Within PBE0-D3(BJ)//ωB97X-D3(BJ), the gas-phase dissociative ionization e⁻ + LaCl2(NHMe) → LaCl(NHMe) + Cl⁺ + 2 e⁻ (remark: not checked against measurements) is found to have an Eth (thermochemical, 0 K) of 18.31 eV.
Within B2GP-PLYP-D3(BJ)//ωB97X-D3(BJ), the electron-induced dipolar dissociation of gaseous Ge(SiCl3)Cl3 into Cl⁻ and Ge(SiCl3)Cl2⁺ (remark: not checked against measurements) is found to have an Eth (thermochemical, 0 K) of 8.03 eV.